Q: What does r²SCAN give for MnNiCuIn (space group F4̄3m, #216)?
A: The position of the reflectivity dip is 430 nm and the reflectance R(λ_dip) is 38 %.

Q: What does r²SCAN give for TiPd₂Pt₃ (space group Cmmm, #65)?
A: The position of the reflectivity dip is 720 nm and the reflectance R(λ_dip) is 60 %.

Q: What does r²SCAN give for Pt₂GaGe (space group Pmmn, #59)?
A: The position of the reflectivity dip is 490 nm and the reflectance R(λ_dip) is 48 %.

Task: estimate the r²SCAN result for HfNb₂B₆ (space group P6/mmm, #191).
Answer: position of the reflectivity dip 410 nm and reflectance R(λ_dip) 38 %

Task: estimate the r²SCAN result for BaRhGe₃ (space group I4mm, #107).
Answer: position of the reflectivity dip 520 nm and reflectance R(λ_dip) 40 %

Q: What does r²SCAN give for Ca₂AgGe₃ (space group Fmmm, #69)?
A: The position of the reflectivity dip is 700 nm and the reflectance R(λ_dip) is 41 %.

Q: What does r²SCAN give for Sc₃RuAl₃Sn₂ (space group P6̄2m, #189)?
A: The position of the reflectivity dip is 600 nm and the reflectance R(λ_dip) is 43 %.

Task: estimate the r²SCAN+rVV10 result for silver indium disulfide (space group Pmn2₁, #31).
Answer: position of the reflectivity dip 440 nm and reflectance R(λ_dip) 20 %